perovskite-phase CaTiO3 with 1 bismuth and 1 sodium co-substituted for calcium in every 8 formula units, most stable configuration found, stress-free, Pm symmetry, pseudocubic setting (a ≤ b ≤ c) / DFT-LDA (remark: not checked against measurements) / a 3.768 Å / unit-cell edge length b 3.776 Å / cell parameter along the c axis 3.787 Å / cell volume divided by the number of formula units 53.87 Å³
zinc blende AlN with In on 4.17% of the cation sites and Y on 4.17% of the cation sites, stress-free, one quasi-random Al44In2Y2N48 cell / r2SCAN meta-GGA (remark: not checked against measurements) / lattice constant a 4.432 Å
polar Pca2₁ phase of Hf0.75Zr0.25O2 with 6.25 cat.% Si, zero external stress, random alloy modelled by one Hf23Zr7Si2O64 SQS / HSE06 hybrid DFT (remark: not checked against measurements) / lattice constant a 5.313 Å / cell parameter b 5.001 Å / unit-cell edge c 5.045 Å
cubic rocksalt (B1) ZnO with sodium and yttrium substituting 4.17% and 4.17% of the cations, respectively, zero external stress, random alloy modelled by one Zn44Na2Y2O48 SQS / DFT-LDA (remark: not checked against measurements) / lattice constant a 4.249 Å
rock salt Al0.75Sc0.25N with As on 4.17% of the anion sites, zero external stress, random alloy modelled by one Al36Sc12N46As2 SQS / r²SCAN+rVV10 (remark: not checked against measurements) / lattice constant a 4.234 Å
cation-anion co-doped bulk AlN in the graphite-like hexagonal phase (sheets held planar, Si replacing 4.17% of cations and C replacing 4.17% of anions), zero external stress, random alloy modelled by one Al46Si2C2N46 SQS / r2SCAN meta-GGA (remark: not checked against measurements) / lattice constant a 3.287 Å / unit-cell edge c 4.161 Å
strontium and germanium co-doped GaN, hexagonal BN-like polymorph with planarity enforced, 12.5% and 12.5% of cation sites respectively, zero external stress, random alloy modelled by one Ga36Sr6Ge6N48 SQS / DFT-LDA (remark: not checked against measurements) / lattice constant a 3.408 Å / unit-cell edge c 4.670 Å
lithium and hafnium co-doped AlN, hexagonal BN-like polymorph with planarity enforced, 12.5% and 25% of cation sites respectively, zero external stress, random alloy modelled by one Al30Hf12Li6N48 SQS / r²SCAN+rVV10 (remark: not checked against measurements) / lattice constant a 3.444 Å / unit-cell edge c 4.273 Å